{"formula": "orthorhombic Zr6RuRh5", "sg": "Cmmm", "xc": "r²SCAN", "nearest neighbours (Zr–Rh) [Å]": 2.77, "nearest neighbours (Zr–Ru) [Å]": 2.83}
{"formula": "trigonal barium cobalt niobate", "sg": "P-3m1", "xc": "r2SCAN+U", "mean spins with what they induce (Co) [μB]": 3}
{"formula": "tetragonal Ru2PdAl3", "sg": "P4/mmm", "xc": "r²SCAN", "volume [Å³ per atom]": 13.5}
{"formula": "monoclinic Rb2CrSnF6", "sg": "C2/m", "xc": "r2SCAN+U", "electron mass (along c) [m_e]": 2.2, "electron mass (along b) [m_e]": 2.4, "electron mass (normal to the bc plane) [m_e]": 13}
{"formula": "tetragonal ordered Cs0.75Na0.25O2", "sg": "I-42m", "xc": "HSE06", "sizes of the largest moments within atomic spheres (O) [μB]": 0.33}
{"formula": "Li6CuB4O10", "sg": "P1", "xc": "HSE06", "calculated least direct gap [eV]": 4.66}
{"formula": "triclinic C16H16N2S2", "sg": "P-1", "xc": "r2SCAN+rVV10 shifted to the HSE06 gap", "refractive index at long wavelengths": 1.83, "electronic permittivity": 3.36, "refractive index at 589 nm": 1.90, "birefringence at long wavelengths": 0.323, "birefringence at 589 nm": 0.373, "Abbe number": 17}
{"formula": "rhombohedral Ru2Pt3", "sg": "R-3m", "xc": "r²SCAN", "volume [Å³ per atom]": 14.6}
{"formula": "monoclinic Tl3Sr2CeSe6", "sg": "C2/m", "xc": "r2SCAN+rVV10", "states at Fermi level with spin-orbit coupling [per eV per atom]": 0.58}
{"formula": "rhombohedral Tl2VTe3O12", "sg": "R-3m", "xc": "r²SCAN", "hole mass (in the ab plane) [m_e]": 23, "hole mass (along c) [m_e]": 24}
{"formula": "CaNiCuGe2", "sg": "I-4m2", "xc": "r²SCAN", "electrons per atom (filled shells, Ge 4p)": 3.4, "band centre from the Fermi level (filled shells, Ge 4p) [eV]": -3.21}
{"formula": "orthorhombic LaNiAl", "sg": "Pnma", "xc": "r²SCAN", "reflectance (450 nm) [%]": 56, "reflectance (550 nm) [%]": 52, "reflectance (633 nm) [%]": 55, "reflectance (650 nm) [%]": 56}